First-principles data

| Crystal | Case | Theory | Remark | Largest Zn-C bond length inside the adsorbate [Å] | Longest C-C bond length in the adsorbate [Å] |
|---|---|---|---|---|---|
| Zn(C<sub>2</sub>H<sub>5</sub>)<sub>2</sub> adsorbed on the (111) face of rhodium with an existing adlayer of 1.9 acac/nm² | 1.57 nm² cell, acac: acetylacetonate | rev-vdW-DF2 | an adsorbed state may be short-lived; only a state on top of the layer, and a chemisorbed one may have been missed; it may split as it lands | 1.96 | 1.54 |